Mg4TaNbN6 (space group Cm, monoclinic)
functional: HSE06
calculated band gap: 3.94 eV

AuSn2 (space group I4/mcm)
functional: HSE12
density of states within about 0.2 eV of the Fermi level: 0.350 states/eV per atom

Mg5PdSn (space group P4/mmm)
functional: LDA
density of states within about 0.2 eV of the Fermi level: 0.279 states/eV per atom

TiIrCdAl (space group F-43m, cubic)
functional: evGW@r²SCAN
calculated smallest direct gap: 1.215 eV

MgLuNi2P2 (space group P-3m1)
functional: LDA
calculated band gap: 0.00 eV

Ta4GaInC2 (space group P-6m2)
functional: PET-OMat-S (machine-learned potential)
remark: without LO-TO splitting
highest zone-center phonon frequency: 665 cm⁻¹

Sb2ScAlO6 (space group R3m, rhombohedral)
functional: HLE17
hole mass (harmonic mean over directions): 1.826 m_e

LaRu2In2B (space group P4/mmm, tetragonal)
functional: PET-OMat-S (machine-learned potential)
remark: without LO-TO splitting
highest zone-center phonon frequency: 443 cm⁻¹

Mg2PbS3 (space group P-3m1)
functional: r2SCAN
mean electron effective mass: 0.42 electron masses

indium vanadate-V, biaxially strained by -0.75% in the (100) plane
functional: r2SCAN
lowest optical phonon at the zone centre (negative if imaginary): 86.88 cm⁻¹
mean electronic relative permittivity: 6.122
long-wavelength refractive index (mean over directions): 2.474

Ga2Al2N3P (space group Cmm2, orthorhombic)
functional: r²SCAN0
calculated smallest direct gap: 1.784 eV

In4Al2N3P3 (space group C222, orthorhombic)
functional: PBEsol
shear modulus (Hill average): 41.71 GPa
Young's modulus (Hill average): 110.0 GPa
Poisson's ratio (Hill average): 0.319
Vickers hardness (empirical estimate): 6.298 GPa
longitudinal speed of sound in a polycrystal: 5.623 km/s
transverse speed of sound in a polycrystal: 2.900 km/s

Ru2NiPdP2 (space group P-4m2, tetragonal)
functional: BEEF-vdW
volume: 14.0 Å³ per atom

SrPd2Al (space group Pmmn, orthorhombic)
functional: PET-OMat-S (machine-learned potential)
volume: 22.7 Å³ per atom

3R-MoS2 (space group R3m), at 4 GPa
functional: r²SCAN+D3(BJ)
lowest optical phonon at the zone centre (negative if imaginary): 298.8 cm⁻¹

Lu3AgGa2 (space group P4/mmm, tetragonal)
functional: PBEsol
density of states within about 0.2 eV of the Fermi level: 0.665 states/eV per atom
shear modulus (Hill average): 26.74 GPa
Young's modulus (Hill average): 72.01 GPa
elastic constant C11: 93.50 GPa
elastic constant C12: 63.14 GPa
elastic constant C13: 75.78 GPa